First-principles data

According to ωB97M-V//ωB97X-D3(BJ), the entrance-channel complex of gas-phase protonolysis, CoCl2 + (CH3)3CNH2 → Co((CH3)3CNH)Cl + HCl (quartet) (remark: not checked against measurements) has an enthalpy at 298 K relative to the separated reactants of -132.8 kJ/mol. At the PW6B95-D3(BJ)//ωB97X-D3(BJ) level, an intermediate of the gas-phase ligand exchange Ir(CH2CHCHCH2)Cp + AlCl3 → Ir(CH2CHCHCH2)Cl + AlCpCl2 (singlet, with both the old and the new bonds) (remark: not checked against measurements) shows an enthalpy at 298 K relative to the separated reactants of -2.9 kJ/mol. According to PW6B95-D3(BJ)//ωB97X-D3(BJ), the post-reactive complex in the gas-phase abstraction reaction of Nb(CH3)3Cl2 with OH to give Nb(CH2)(CH3)2Cl2 and H2O (doublet) (remark: not checked against measurements) has an enthalpy at 298 K relative to the separated reactants of -97.6 kJ/mol. At the ωB97M-V//ωB97X-D3(BJ) level, the pre-reaction complex for the gas-phase abstraction reaction Ga(CH3)3 + Br → Ga(CH2)(CH3)2 + HBr (doublet) (remark: not checked against measurements) shows an enthalpy at 298 K relative to the separated reactants of -102.3 kJ/mol. At the r2SCAN-D4//ωB97X-D3(BJ) level, the reactant complex of the gas-phase protolysis SiH3N(CH3)2 + CH3C(O)OH → SiH2(N(CH3)2)(OC(CH3)(O)) + H2 (singlet) (remark: not checked against measurements) shows an enthalpy at 298 K relative to the separated reactants of -40.7 kJ/mol. At the PW6B95-D3(BJ)//ωB97X-D3(BJ) level, the reactant complex of the gas-phase reaction Ru(acac)2(CO) + cyclo[NHSiH2NHSiH2] → RuH(cyclo[NSiH2NHSiH2])(acac)2(CO) (singlet; second reactant: a molecular model of a silazane ring of two Si; surface modeled: silicon nitride; acac: acetylacetonate) (remark: not checked against measurements; a structure keeps a stray imaginary mode) shows an enthalpy at 298 K relative to the separated reactants of -103.1 kJ/mol. According to PBE0-D3(BJ)//ωB97X-D3(BJ), an intermediate of the gas-phase ligand exchange Mo((CH3)3CN)2(N(CH3)2)2 + AlH(CH3)2 → MoH((CH3)3CN)2(N(CH3)2) + Al(N(CH3)2)(CH3)2 (singlet, with both the old and the new bonds) (remark: not checked against measurements) has an enthalpy at 298 K relative to the separated reactants of -145.0 kJ/mol. At the r2SCAN-D4//ωB97X-D3(BJ) level, the reactant complex of the gas-phase oxidative addition Rh(C2H4)Cp + HBr → RhH(C2H4)CpBr (singlet) (remark: not checked against measurements) shows an enthalpy at 298 K relative to the separated reactants of -60.9 kJ/mol.